Calculated properties

With PBEsol (partly with r2SCAN force constants) + T-matrix and Boltzmann transport, we obtain for a Nb atom occupying a C lattice site (NbC) in zinc-blende SiC (q = +3, Nb relaxed off-site to a vacancy–interstitial-like geometry, no electron–phonon scattering, defect density 1e20 cm⁻³) (remark: the same calculation in r2SCAN missed its lab check on dopants that give free carriers) a ⟨τ_ph-def⁻¹⟩ at 2 THz (mass difference only) of 0.78 ns⁻¹, a ⟨τ_ph-def⁻¹⟩ at 3 THz (mass difference only) of 5.9 ns⁻¹, a ⟨τ_ph-def⁻¹⟩ at 4 THz (mass difference only) of 38 ns⁻¹, a ⟨τ_ph-def⁻¹⟩ at 6 THz (mass difference only) of 290 ns⁻¹, a ⟨τ_ph-def⁻¹⟩ at 8 THz (mass difference only) of 83 ns⁻¹ and a ⟨τ_ph-def⁻¹⟩ at 12 THz (mass difference only) of 78 ns⁻¹.